DFT results

[ωB97M-V//ωB97X-D3(BJ)] gas-phase dissociative ionization e⁻ + HfCl3(NHtBu) → HfCl2(NHtBu) + Cl⁺ + 2 e⁻ (remark: not checked against measurements): minimum energy thermochemically required for the reaction at 0 K = 18.33 eV
[DFT-r2SCAN] Si (elemental silicon) (Fd-3m, no. 227), Sb_Si at the perfect screw dislocation, Burgers vector 1/2⟨110⟩, line along ⟨110⟩, core structure: glide set, reconstructed with a double period, one defect per 15.4 Å of line: nearest-neighbor distance of Sb at the dislocation core, charge state +1 = 2.57 angstrom, Löwdin charge on Sb at the dislocation core in charge state +1 = 0.29 e, lowest-energy site to core center distance (q = +1) = 2.8 angstrom, excess Voronoi volume of its most stable site in the clean dislocation core, for charge state +1 = 4.8 %
[DFT-r2SCAN] amorphous InGaZnO4 (cooled at 3 K/ps), O atom (bonded to 1 In and 2 Ga; 3.82 Å from the defect) at an O vacancy holding two H (charge +2; as one H on metal and a hydroxyl; the missing O was bonded to 2 In and 1 Zn; nearest metals In at 2.1 Å, Zn at 2.1 Å, In at 2.2 Å, Ga at 2.9 Å and Zn at 3.4 Å) (remark: such values missed their lab check; a learned potential made the glass): ¹⁷O QCC (C_Q) = 4.85 MHz, asymmetry parameter of the nuclear quadrupole interaction = 0.32
[HSE06 on r2SCAN geometries] amorphous indium gallium zinc oxide with an atomic ratio of In:Ga:Zn = 1:4:1, Ga atom (neighbours O at 1.84, 1.86 and 1.86 Å; nearest metal Ga at 2.90 Å; 1.81 Å from the defect) with the most spin in its sphere at an O vacancy (charge +1; the missing O was bonded to 1 In and 2 Ga; nearest metals Ga at 1.5 Å, Ga at 1.8 Å, In at 2.2 Å, Ga at 3.4 Å and In at 3.4 Å) (remark: a learned potential made the glass; this form is never the stable one in HSE06): s-like net spin within the atom's PAW radius = 0.050 electrons, p component of the local spin magnetization in the PAW sphere = 0.082 electrons, nd↑ − nd↓ in the atom's PAW sphere = 0.018 electrons
[ωB97X-D3(BJ)] gaseous Co(allyl)(CO)2⁺, doublet, cation of: (allyl)dicarbonylcobalt: ZPE correction = 2.406 eV
[DD-PBE0 on r2SCAN geometries] an extra Ga atom in hydrogenated amorphous silicon carbonitride (SiCN:H) with 21% H, charge 0, mean over cells (remark: not checked against measurements; the glass is a bond-switching model; charge or spin leaves the guest in some cells; the guest binds to a flaw of the glass in some cells): activation barrier for moving 10 Å from the ground-state site = 3.55 eV
[DFT-r2SCAN] amorphous indium gallium zinc oxide with an atomic ratio of In:Ga:Zn = 1:2:1, O atom (bonded to 1 In, 2 Ga and 1 Zn; to 1 In and 2 Ga without the defect; 3.80 Å from the defect) at an O vacancy holding two H (charge +2; as one H on metal and a hydroxyl; the missing O was bonded to 1 In, 2 Ga and 1 Zn; nearest metals Zn at 1.8 Å, In at 2.0 Å, Ga at 2.4 Å, Ga at 2.8 Å and Ga at 3.2 Å) (remark: such values missed their lab check; a learned potential made the glass; includes a lasting rearrangement of the glass): ¹⁷O QCC (C_Q) = 4.33 MHz, asymmetry parameter of the nuclear quadrupole interaction = 0.35
[rev-vdW-DF2] an adlayer of atomic F on Pt(111), 1.29 nm² cell: work function Φ at 0.8 nm⁻² = 6.28 eV, mean Bader partial charge summed over each adsorbate, at 0.8 adsorbates per square nanometer = -0.55 e, work function Φ at 2.3 nm⁻² = 6.89 eV, mean Bader partial charge summed over each adsorbate, at 2.3 adsorbates per square nanometer = -0.53 e, work function Φ at 4.7 nm⁻² = 7.41 eV, mean Bader partial charge summed over each adsorbate, at 4.7 adsorbates per square nanometer = -0.52 e
[B3LYP-D4/C-PCM] fourth intermediate in the aqueous cleavage of the Si-N bond of Si(NH2)3-N(SiH3)2 (a cluster model of silicon nitride) by two HF, 3 further explicit waters, etchant at 1 mol/L, its parts already together, associative path; at this point: adduct: Si–N(leaving group) distance = 2.053 angstrom
[r2SCAN+rVV10] Mg-doped wurtzite ZnO with Mg on 50% of cation sites, (0001) film, biaxial strain ε = 0%, one quasi-random cation arrangement in a Zn24Mg24O48 cell (remark: not checked against measurements): c-axis longitudinal speed of sound under open-circuit conditions = 7.08 km s⁻¹
[DFT-PBEsol] iridium atom replacing aluminum at the Σ3 [1-10](112) symmetric tilt grain boundary in IrAl of CsCl type, antisite areal density 1/0.88 nm⁻² (remark: not checked against measurements): Rice-Wang embrittlement energy per antisite atom, negative if embrittling, antisite atom at the most stable site of either fracture surface = 0.58 eV
[HSE06-D3//r2SCAN+rVV10] ClF3 bound to hydroxylated monoclinic HfO2(-111), areal OH densities: terminal 2.3/nm², bridging 2.3/nm², undissociated, 0.76 molecules/nm² (remark: not checked against measurements; partly dissociated, with a bond stretched by over 18%; at best metastable, as a reacted form is lower in r2SCAN+rVV10): electronic adsorption energy ΔE_ads, exothermic negative = -1.71 eV
[ωB97M-V//ωB97X-D3(BJ)] gaseous SiMeF, name: fluoro(methyl)silicon: Si 3p character of the vertically ionized orbital = 36 %, Si 3s character of the vertically ionized orbital = 28 %, C 2p character of the vertically ionized orbital = 18 %, F 2p character of the vertically ionized orbital = 7 %, ionized-orbital character not attributable to occupied free-atom shells (vertical ionization) = 4 %, √⟨r²⟩ of the orbital emptied upon vertical ionization = 1.7 angstrom
[optB88-vdW//rev-vdW-DF2] elementary step AlHF2* + * → AlHF* + F* on Mo(110) (remark: the same calculation in rev-vdW-DF2 missed its lab check; a bond is so stretched that an adsorbate may be little more than its pieces): Ea from the adsorbed reactant = 0.60 eV
[transition-state theory on r2SCAN+rVV10] bare W(110) surface, reaction [C6H13S]* + Hf(NMe2)4 → NMe2* + [C6H13S]Hf(NMe2)3 (Hf(NMe2)4 = tetrakis(dimethylamido)hafnium) at a full inhibitor layer of hexanethiol (bound by HexSH → C6H13S* + ½ H2; 6.1 per nm²), cell footprint 1.48 nm², gas pressure set to 10 Pa (remark: not checked against measurements; from a constrained structure, not a true saddle; the final products' energy is unknown; with estimated vibrations): log10 of the net rate per site in s⁻¹ at 150 °C, ignoring competing reactions = -135.6, log10 of the net rate per site in s⁻¹ at 250 °C, ignoring competing reactions = -111.0, log10 of the net rate per site in s⁻¹ at 350 °C, ignoring competing reactions = -94.2
[r2SCAN on r2SCAN+rVV10 geometries] 2H-MoSe2 (P63/mmc) with Nb on 4.17% of the Mo sites (6.7×10²⁰ cm⁻³), bulk layered crystal, periodic array of neutral dopants, at the undoped r2SCAN+rVV10 lattice, no spin-orbit coupling (remark: the same calculation in HSE06 missed its lab check): conductivity effective mass of the undoped host with the same number of holes in the rigid-band model = 1.00 m0, unscreened plasma energy of the undoped host in the rigid-band approximation at the same hole concentration = 0.963 eV